Task: estimate the PBEsol result for HoFe3Au2 (P6/mmm) (on the lattice of HoFe3Cu2).
Answer: net spin moment 1.57 μ_B/atom